First-principles data

r2SCAN+U predicts that Cu<sub>2</sub>PdO<sub>4</sub> (space group C2/m, No. 12) has a theoretical band gap of 0.1 eV.
r²SCAN predicts that TlCu(SO<sub>4</sub>)<sub>2</sub> (space group P-3, No. 147) has an effective density of valence states at 300 K of 1.1e+20 per cm³, a distance to the next valence band of its spin of 0.37 eV and a distance to the valence top of the other spin of 0.11 eV.
r2SCAN+U gives K<sub>3</sub>AgCu<sub>2</sub>F<sub>9</sub> (space group P-1, No. 2) a volume of 14 Å³ per atom.
r2SCAN+U predicts that Fr<sub>2</sub>TlFeF<sub>6</sub> (space group Fm-3m, No. 225) has a volume of 20 Å³ per atom.
r²SCAN predicts that Ba<sub>5</sub>In<sub>2</sub>Ge (space group I4/mcm, No. 140) has a quadrupole coupling size (Ge) of 10.1 MHz and a highest NQR line (Ge) of 1.68 MHz.
r²SCAN predicts that Rh<sub>3</sub>IrGe<sub>4</sub> (space group Pm, No. 6) has a shear modulus of 64.5 GPa, a Young's modulus of 172 GPa, a Poisson ratio of 0.33, a density of 10.8 g/cm³, a hydrostatic bulk modulus of 159 GPa and a universal anisotropy index of 2.3.
HSE06 gives K<sub>3</sub>Na<sub>3</sub>CdBr<sub>8</sub> (space group R-3m, No. 166) a theoretical least direct gap of 4.62 eV and a theoretical band gap with spin-orbit coupling of 4.55 eV.
r²SCAN predicts that Li<sub>3</sub>Gd(BO<sub>3</sub>)<sub>2</sub> (space group P2<sub>1</sub>/c, No. 14) has a distance to the next valence band of its spin of 0.09 eV.
r²SCAN predicts that In3K2RbF12 (space group #166) has a distance to the next valence band of 0.00 eV.
r²SCAN gives YAsO<sub>3</sub> (space group R3m, No. 160) a field gradient Vzz (O) of 9.03 ×10²¹ V/m², a field gradient's asymmetry (O) of 0.21, a quadrupole coupling size (O) of 5.59 MHz and a highest NQR line (O) of 1.66 MHz.
r2SCAN+rVV10 predicts that Ag3TcBr7 (space group Cm) has a net moment of 0.0 μB per atom.
r2SCAN+rVV10 gives Ba6Pt2CuBr3 (space group C2/m) a resistivity times mean free path along worst axis of 99.3 ×10⁻¹⁶ Ω m².